r2SCAN predicts that AcAg₂As₄La [Cm, monoclinic] has a density of 7.72 g/cm³, an energy above competing phases of 14 meV/atom, a cohesive energy of 4.01 eV/atom and a states at Fermi level of 0.13 per eV per atom.
r2SCAN predicts that BaAgIn [P-6m2] has a density of 6.20 g/cm³, an energy above competing phases of 63 meV/atom, a cohesive energy of 2.85 eV/atom and a states at Fermi level of 0.67 per eV per atom.
r2SCAN+U+rVV10 gives F₈MnSb [P2₁, monoclinic] a density of 3.73 g/cm³ and an energy above competing phases of 34 meV/atom.
r2SCAN gives Zr5MnTl3 [P63/mcm] a density of 9.41 g/cm³, an energy above competing phases of 77 meV/atom, a cohesive energy of 4.32 eV/atom and a states at Fermi level of 0.89 per eV per atom.
PBE gives HoPt₂ [Fd3̄m, cubic] a density of 16.34 g/cm³, an energy above competing phases of 21 meV/atom and a states at Fermi level of 0.56 per eV per atom.
r2SCAN+rVV10 predicts that Fe2In3Sn3O7 [R3m] has a density of 6.23 g/cm³, an energy above competing phases of 139 meV/atom and a cohesive energy of 4.51 eV/atom.
r2SCAN+D4 gives BiF₇Xe [P2₁/m, monoclinic] a density of 4.29 g/cm³ and an energy above competing phases of 62 meV/atom.
PBE predicts that ClORb₃ [Pnma, orthorhombic] has a density of 3.12 g/cm³, an energy above competing phases of 13 meV/atom and a cohesive energy of 2.71 eV/atom.
r2SCAN+rVV10 predicts that HgO₂Rb₂ [I4/mmm, tetragonal] has a density of 5.67 g/cm³, an energy above competing phases of -237 meV/atom and a cohesive energy of 2.81 eV/atom.
r2SCAN predicts that F₆GeZn [R3̄, rhombohedral] has a density of 4.44 g/cm³, an energy above competing phases of -102 meV/atom and a cohesive energy of 3.98 eV/atom.
r2SCAN+rVV10 predicts that BrCl₇Ru [C2, monoclinic] has a density of 3.05 g/cm³, an energy above competing phases of 64 meV/atom and a cohesive energy of 2.38 eV/atom.
r2SCAN gives Br₃La₃Zn [Pm3̄m, cubic] a density of 5.20 g/cm³, an energy above competing phases of -53 meV/atom, a cohesive energy of 3.95 eV/atom and a states at Fermi level of 0.24 per eV per atom.